[HSE06+BSE] AsP [P2/m], sheet, 1 layer: binding energy of the lowest direct exciton = 0.689 eV, energy of the lowest bright exciton = 1.981 eV
[r2SCAN meta-GGA] γ-cuprous iodide(110) slab [F-43m, #216], 12.6 Å film: surface energy = 0.14 J/m²
[HSE06 hybrid DFT] h-BN [P63/mmc], sheet, 2 layers: calculated band gap = 5.74 eV [lab value: BN (hexagonal, P63/mmc): band gap = 5.9 eV (monolayer, 298 K, approximate value)]
[r2SCAN+D3(BJ)] Hf1 S8 Sn2 Ta1 [C2/m, #12], Ge_{Sn}, 1 in 4: lattice constant a = 24.29 Å, lattice constant b = 3.540 Å, lattice constant c = 6.152 Å, mean distance from the doped site to its 6 nearest neighbours = 2.436 Å, change in volume per atom = -1.993 %
[DFT-LDA] Co1 Pt2 Zr1(100) slab [I4/mmm, #139], 7.8 Å film: net magnetic moment = 0.30 μB per atom
[HISS] Bi1 Ti6 Zn1 [P-6m2, #187]: density of states within about 0.4 eV of the Fermi level = 0.653 states/eV per atom
[r2SCAN meta-GGA] Co3 Cu5(11-20) slab [R-3m, #166], 6.2 Å film: work function = 4.44 eV
[PET-OMat-S (machine-learned potential)] Rh1 Zn4 Zr5 [P4/mmm, #123]: lowest optical phonon at the zone centre (negative if imaginary) = 43.56 cm⁻¹
[r2SCAN+SOC] Au6 Cu1 In1 Sn8 [P-3m1, #164], Bi_{Sn} (site 2 of 4), 1 in 24 (remark: doubtful: it includes the strain energy of another functional's geometry): substitution energy = 0.50 eV
[DFT-LDA] Al3 Cu7(100) slab [C2/m, #12], 12.8 Å film (remark: doubtful: it includes the strain energy of another functional's geometry): surface energy = 1.87 J/m²
[r2SCAN+rVV10] SnGe7Se7Te [Pm]: calculated widest gap near the Fermi level = 0.895 eV, calculated gap between filled and empty levels = 0.895 eV
[SCAN+rVV10] Bi1 I6 In1 Na2 [R3, #146], Hf_{Bi}, 1 in 4: net spin moment of the cell = 1 μB, largest spin moment on one atom = 0.534 μB